Simulation summary

According to ωB97X-D3(BJ), gaseous PhEt⁺ (doublet, cation of: ethylbenzene) has a Hirshfeld charge of the CH3 group of 0.09 e, a Hirshfeld charge of the CH2 group of 0.14 e, a Hirshfeld partial atomic charge on the carbon without a bonded hydrogen neighbour of 0.12 e, a lowest CH Hirshfeld group charge of 0.10 e, a highest net charge on an individual CH group from Hirshfeld population analysis of 0.20 e and a Hirshfeld spin population on the CH3 group of 0.01.